DFT results

Calculations on interstitial fluorine in alpha-quartz O₂Si [#154] (charge -1, atom: F with 1 Si at 1.72 Å, part of the defect) with PBEsol ΔSCF on r2SCAN geometries (remark: such values missed their lab check, which had only other elements) yield a core-level F 1s binding-energy shift (relative to F on O's site at charge +1) of -7.09 eV.

With DD-PBE0 on HSE06 geometries, we obtain for Mg on Ga's site next to a vacancy of Ga in wurtzite GaN [P63mc] (charge -1, spin 3/2, about C1 symmetry, nucleus: Ga with 4 N at 1.93 to 1.95 Å, 3.85 Å from the atom with the most spin) a quadrupole coupling eQVzz/h of ⁶⁹Ga of 10.6 MHz and a net spin on the atom (in its Voronoi cell) of -0.003 electrons.

Calculations on an O atom (bonded to 3 Al at 1.74 to 1.92 Å; 3.1 Å from the defect's centre; 3.5 Å into the amorphous Al2O3 from the electrode's outer plane) at interstitial N (1.3 Å outside the electrode's outer plane) in a stack of amorphous Al₂O₃ sandwiched between Mo(110) electrodes with 6.2 additional O atoms/nm² with r²SCAN (remark: one small model of the interface; the stack has a lower, rebuilt form; includes a wider rearrangement of the stack) yield a Bader charge of O (ground state) of -1.72 e and a gain of electrons on the atom with a core hole (in the bands within about 1 eV of the Fermi level) of 0.00.

Calculations on an O atom (bonded to 2 In, 1 Ga and 1 Zn; 3.04 Å from the defect) at interstitial H (charge -1; as H on metal; nearest metals Ga at 1.7 Å, In at 2.0 Å, In at 2.4 Å, In at 3.2 Å and Ga at 3.4 Å) in low-density amorphous InGaZnO₄ (4.75 g/cm³) with HSE06 on r2SCAN geometries (remark: such values missed their lab check; a learned potential made the glass; usually not the lowest form at this charge; the sign means little, as η is near 1) yield a quadrupole coupling C_Q of ¹⁷O of -2.70 MHz.

With HSE, we obtain for a manganese substitutional on carbon in 3C-CSi [#216] (+1 charge state with 2 unpaired electrons, Mn displaced to an interstitial-like position next to a vacancy) (remark: from a small supercell, whose images affect the defect strongly) an on-site force constant of Mn (softest direction) of 7.7 eV/Å², an on-site force constant of Mn (intermediate direction) of 23.6 eV/Å² and an on-site force constant of Mn (stiffest direction) of 23.6 eV/Å².

With rev-vdW-DF2, we obtain for the reaction Rh(acac)3(g) + 3/2 BH3(g) → Rh(s) + 3/2 BH2OC(CH3)(CHC(CH3)(O))(g) + 3/2 Hacac(g) (Hacac: acetylacetone (enol), acac: acetylacetonate) (remark: this method missed its lab check, putting depositions too far uphill) an electronic reaction energy of -3.44 eV, a reaction free energy with each gas at 1 bar (200 °C) of -3.91 eV, a reaction free energy with each gas at 1 bar (300 °C) of -4.03 eV and a reaction free energy with each gas at 1 bar (400 °C) of -4.14 eV.

With B2GP-PLYP-D3(BJ)//ωB97X-D3(BJ), we obtain for the reaction POCl₃(g) + e⁻ → PCl₃(g) + O⁻(g) (remark: not checked against measurements) a thermochemical threshold energy at 0 K of 3.82 eV.

With r²SCAN, we obtain for the 12 O atoms (those within 4 Å of the defect) at interstitial H (charge -1; as H on metal; nearest metals In at 1.7 Å, In at 2.1 Å, Zn at 2.5 Å, In at 3.2 Å and In at 3.4 Å) in a-In–Ga–Zn–O with cation ratio In:Ga:Zn = 2:1:1 (remark: not checked against measurements; a learned potential made the glass; usually not the lowest form at this charge; includes a lasting rearrangement of the glass; without the cell's charged background, about 0.2 eV higher per unit of positive charge) a mean initial-state O 1s binding-energy shift (relative to the same atoms without the defect) of -0.04 eV.

Calculations on gaseous ZrI4 (name: zirconium tetraiodide) with ωB97M-V//ωB97X-D3(BJ) yield a I 5p share of the orbital emptied by vertical ionization of 100 % and a root-mean-square radius of the orbital emptied by vertical ionization of 2.8 Å.

Calculations on OsO₄ + Si₂H₆ → OsO₂(SiH₃O)₂ (addition, gas phase) with ωB97M-V//ωB97X-D3(BJ) yield a Eckart tunneling factor at the highest transition state (100 °C) of 1.1, a Eckart tunneling factor at the highest transition state (200 °C) of 1.1, a Eckart tunneling factor at the highest transition state (300 °C) of 1.1 and a Eckart tunneling factor at the highest transition state (400 °C) of 1.

With HSE, we obtain for a Si atom (bonded to 3 O at 1.60 to 1.64 Å; 0.0 Å from the defect's centre; 4.3 Å into the amorphous SiO2 from the interface) at a Si dangling bond (backed by three O) (charge 0; spin moment 1 μB; 4.3 Å into the amorphous SiO2 from the interface) in a stack of SiO2 on Si(110) (remark: one small model of the interface) an intrinsic-atomic-orbital (IAO) charge of Si (ground state) of 1.41 e.

Calculations on regular O site near the interface between amorphous InGa₃Zn₂O₈ and amorphous Al₂O₃ on top of it (5.2 Å into the amorphous Al2O3 from interface 1, total charge +1, reaction: O-H → H on another O, sought towards the channel's middle) with HSE06 + transition-state theory with a kT/h prefactor (remark: one path at one site in one model; not checked against measurements) yield a log10 of the zero-point-corrected reverse rate per second (at 125 °C) of 1.0 and a log10 of the zero-point-corrected reverse rate per second (at 400 °C) of 6.1.

Calculations on t-HfO₂ (space group P42/nmc) with uncompensated vacancies on 3.12% of the O sublattice (epitaxially matched to polar-phase (001) at 0% in-plane biaxial strain, oriented to minimize its own energy, Hf₃₂O₆₂ cell) with HSE06 on r2SCAN+rVV10 geometries (remark: not checked against measurements) yield a calculated band gap (counting any defect levels) of 2.2 eV.

Calculations on the gas-phase ion-pair dissociation e⁻ + POF₂ → PF₂⁺ + O⁻ + e⁻ with PBE0-D3(BJ)//ωB97X-D3(BJ) (remark: not checked against measurements) yield a thermochemical threshold energy at 0 K of 12.71 eV.

With rev-vdW-DF2, we obtain for CO adlayer/ε-TaN(101̄1) (N-terminated) (surface cell area 1.12 nm²) a work function (7.1 per nm²) of 5.49 eV, a mean Bader charge per adsorbate (7.1 per nm²) of -0.37 e, a work function (8.9 per nm²) of 5.73 eV, a mean Bader charge per adsorbate (8.9 per nm²) of -0.34 e, a work function (10.7 per nm²) of 5.87 eV and a mean Bader charge per adsorbate (10.7 per nm²) of -0.32 e.

With rev-vdW-DF2, we obtain for Br/NbSi₂(101̄2) adlayer system with atomic Br on the Si termination (surface cell area 1.53 nm²) (remark: not checked against measurements; the surface itself rearranges; at best metastable in rev-vdW-DF2; may be far too high, as forms that rebuild the surface were set aside) a mean formation energy per adsorbate (11.1 per nm², against Br2(g)) of -1.25 eV and a mean formation energy per adsorbate (11.7 per nm², against Br2(g)) of -1.10 eV.

Calculations on the abstraction reaction Si₂H₆ + Br → SiH₃SiH₂ + HBr in the gas phase with ωB97M-V//ωB97X-D3(BJ) yield a reaction enthalpy at 298 K of 16.3 kJ/mol, a Gibbs energy of reaction at 100 °C and 1 bar of 0.9 kJ/mol, a Gibbs energy of reaction at 200 °C and 1 bar of -3.3 kJ/mol, a Gibbs energy of reaction at 300 °C and 1 bar of -7.5 kJ/mol and a Gibbs energy of reaction at 400 °C and 1 bar of -11.7 kJ/mol.

Calculations on a nickel substitutional on zirconium in monoclinic O₂Zr [#14] with HSE (remark: a charge may not be stable; this method missed its lab check) yield a lowest stable charge of -3 e.

With rev-vdW-DF2//r2SCAN+rVV10, we obtain for (cyclopentadienyl)trimethoxohafnium adsorbed on a full inhibitor layer of aniline (bound by aniline → C6H6N* + ½ H2; 2.0 per nm²), less one molecule per cell, on clean W(110) (1.48 nm² supercell) (remark: not checked against measurements) a molecular adsorption energy (negative if bound) of -2.54 eV.

With PBEsol + Boltzmann transport with a constant relaxation time, we obtain for CuLuSb₂ [#129] (geometry optimized at the r²SCAN level) (remark: the same calculation in r2SCAN missed its lab check on Hall coefficients for a constant mean free path; the mean Hall coefficient's sign depends on the scattering that is assumed; so anisotropic that a polycrystal's value can lie far from the mean) an ordinary weak-field Hall coefficient at 295 K (negative if electron-like) (field along a) of -4.10 ×10⁻¹⁰ m³/C, an ordinary weak-field Hall coefficient at 295 K (negative if electron-like) (field along c) of 0.597 ×10⁻¹⁰ m³/C and an ordinary weak-field Hall coefficient at 295 K (negative if electron-like) (averaged over directions) of -2.54 ×10⁻¹⁰ m³/C.

Calculations on the reaction ZrI2* → ZrI* + I* on Si-terminated ZrSi2(021) (axes c < a < b) with rev-vdW-DF2 (remark: this method missed its lab check) yield an activation barrier from the adsorbed reactant of 0.60 eV.

With a collision-limit estimate on ωB97M-V//PBE0-D3(BJ), we obtain for the gas-phase reaction Re(SiH3)(CO)5 → Re(CO)5 + SiH3 (remark: not checked against measurements) a log10 of an upper bound on the high-pressure rate constant in s⁻¹ (200 °C) of -14.0, a log10 of an upper bound on the high-pressure rate constant in s⁻¹ (300 °C) of -8.3 and a log10 of an upper bound on the high-pressure rate constant in s⁻¹ (400 °C) of -4.3.

With ωB97M-V//ωB97X-D3(BJ), we obtain for gaseous GaMe2(hfac) (name: (hexafluoroacetylacetonato)dimethylgallium) (remark: not checked against measurements) a vertical ionization energy of 9.62 eV, an adiabatic ionization energy of 9.03 eV, a vertical electron affinity of 1.33 eV, an adiabatic electron affinity of 1.94 eV and an anion vertical detachment energy of 2.45 eV.

With HSE, we obtain for Si on O's site in α-Al2O3 [R-3c] a distance from the Si atom to its nearest neighbour, O (charge +6) of 1.76 Å, a displacement of the Si atom from the lattice site (charge +6) of 1.95 Å, a distance from the Si atom to its nearest neighbour, O (charge +4) of 1.63 Å, a displacement of the Si atom from the lattice site (charge +4) of 1.19 Å, a distance from the Si atom to its nearest neighbour, O (charge +3) of 1.68 Å and a displacement of the Si atom from the lattice site (charge +3) of 1.12 Å.

Calculations on gaseous TiF4(NHMe2) (name: (dimethylamine)tetrafluorotitanium) with ωB97X-D3(BJ) yield a zero-point energy of 2.887 eV.

With ωB97M-V//ωB97X-D3(BJ), we obtain for the gas-phase dissociation Pd(allyl)F → PdF + allyl (remark: not checked against measurements; unsure, as CCSD(T) disagrees) a bond dissociation energy at 0 K of 2.53 eV.

Calculations on the aqueous half-reaction [SnCl3(OH)3]²⁻ + 2 H⁺ + 2 e⁻ ⇌ [SnCl3(OH)]²⁻ + 2 H2O with ωB97M-V/SMD//B3LYP-D4 with 12 explicit outer waters (remark: the method's mean absolute error on like measurements is 0.19 V; a species often fell apart among outer waters) yield a standard reduction potential vs SHE of 0.18 V.

With PBEsol on r2SCAN+rVV10 geometries, we obtain for a Pbcn Hf₀.₅Zr₀.₅O₂ (100) slab in vacuum (2 cation layers) (4.9 x 5.7 x 5.2 Å reference cell for hkl, interleaved Hf and Zr planes, uncovered surfaces) (remark: not checked against measurements; the film left that phase as it relaxed, and what it became depends on the search) an excess energy per surface area (mean of both faces, relative to the crystal) of 1.223 J/m², an energy relative to the bulk monoclinic (P21/c) phase of 1278.4 meV per cation and a magnitude of the difference between its faces' vacuum levels of 0.00 eV.

Calculations on the bcc Mo(110) / 3.1 O atoms per nm² / hcp Ru(0001) junction (stack given from the bottom upwards, 14:15 matched surface cells, coherency strain up to 1.4%, azimuthal misorientation 11° between successive crystals' close-packed rows) with r2SCAN + Landauer transport (remark: this method missed its lab check on sharp joins of pure metals; an idealized interface) yield a specific resistance of 0.978 fΩ m², a mean electron reflection probability (incident from the lower Mo) of 50.2 %, a mean electron reflection probability (incident from the upper Ru) of 64.8 % and a Landauer conductance per area of 0.5877 ×10¹⁵ S/m².

With r2SCAN-D4//ωB97X-D3(BJ), we obtain for the gas-phase dissociative electron attachment e⁻ + Si(CH2SiMe3)(OMe)3 → Si(OMe)3⁻ + CH2SiMe3 (remark: not checked against measurements) a thermochemical threshold energy at 0 K of 2.64 eV.

Calculations on the etch step (*Si)SiF3 + H2O(g) → *SiH + SiF3(OH)(g) (H2O breaking the last Si-Si back bond; once the site has reacted with 2 HF) on Si(111) capped by a monolayer of H, one on each topmost Si (1.15 nm² surface cell) with r2SCAN+rVV10 yield a zero-point correction to the activation barrier (from the adsorbed state) of -0.07 eV, a zero-point correction to the transition-state energy (relative to the separated reactants) of -0.01 eV, a zero-point correction to the adsorption energy before reaction of 0.06 eV and a zero-point correction to the reaction energy (from the separated reactants to the separated products) of -0.01 eV.

Calculations on the reaction SiO* → O* + Si* on Si-terminated tetragonal WSi2(112) with harmonic transition-state theory on RPBE//rev-vdW-DF2 (remark: the surface itself rearranges) yield a log10 of the backward rate constant in s⁻¹ (300 °C, per site at unit coverages) of 9.7.